Computed values

ordered LiBaP0.5Sb0.5 (P-6m2), neutral V_P defect, calculated in a cell of 24 atoms / BLYP (remark: doubtful: the moment doesn't fit the electron count, so bands are partly filled on this k-mesh) / net spin moment of the cell 0.761 μB / largest spin moment on one atom 0.096 μB
SrTeO3 (P21/c), P substituting for O (site 3 of 3), 1 in 24 / r2SCAN+rVV10 / net spin moment of the cell 1 μB / largest spin moment on one atom 0.356 μB
Mn3AlB4 (Pmmm), neutral V_Al defect, calculated in a cell of 32 atoms / r2SCAN (remark: doubtful: the cell may not be fully relaxed) / net spin moment of the cell 25.94 μB / largest spin moment on one atom 2.312 μB
Cd3Zn4S7 (Cm), neutral Zn vacancy (site 2 of 4), 28-atom cell / LDA (remark: doubtful) / net spin moment of the cell 0.111 μB / largest spin moment on one atom 0.031 μB
MgCdZnO3 (P63mc), neutral Zn_i defect, calculated in a cell of 48 atoms / SCAN+rVV10 (remark: doubtful) / net spin moment of the cell 0.186 μB / largest spin moment on one atom 0.009 μB
GaBP2 (Pmc21), neutral Ga_i defect, calculated in a cell of 32 atoms / r2SCAN+D3(BJ)-ATM / net spin moment of the cell 1 μB / largest spin moment on one atom 0.096 μB
Ba3InSe4Cl (I4/mcm), neutral V_Ba defect (9-fold site), calculated in a cell of 36 atoms / N12 (remark: doubtful: the moment doesn't fit the electron count, so bands are partly filled on this k-mesh) / net spin moment of the cell 1.357 μB / largest spin moment on one atom 0.090 μB
AlN (F-43m), Ru substituting for Al, 12.5% Ru / PBEsol / net spin moment of the cell 0.998 μB / largest spin moment on one atom 0.453 μB
N2H3I3 (P21/m), neutral V_I defect (site 2 of 3), calculated in a cell of 32 atoms / PBEsol+D3(BJ) / net spin moment of the cell 1 μB / largest spin moment on one atom 0.525 μB
RbCu2VS4 (Ama2), P substituting for S (next to 2 Cu and 1 V), 1 in 16 / TASK / net spin moment of the cell 1 μB
3R-AgGaO2, Pd_Ga defect, substituted fraction x = 1/7 / PBEsol+U / net spin moment of the cell 0.926 μB / largest spin moment on one atom 0.464 μB
NaF3 (R-3m), O substituting for F (4-fold site), 1 in 24 / PBEsol / net spin moment of the cell 1 μB / largest spin moment on one atom 0.528 μB
LiSrHTa2O7 (Ama2), Ru_Ta defect (6-fold site), x_Ru = 12.5% / r2SCAN / net spin moment of the cell 3 μB
LaIr2O6 (P-31m), neutral Ir vacancy, 27-atom cell / HSE06 (remark: doubtful) / net spin moment of the cell 6 μB / largest spin moment on one atom 1.417 μB
HPN2 (P212121), neutral N vacancy (3-fold site), 32-atom cell / r2SCAN / net spin moment of the cell 1 μB / largest spin moment on one atom 0.151 μB
ScAlO3 perovskite (Pnma), Mo substituting for Al, 1 in 8 / AK13 / net spin moment of the cell 2.999 μB / largest spin moment on one atom 2.521 μB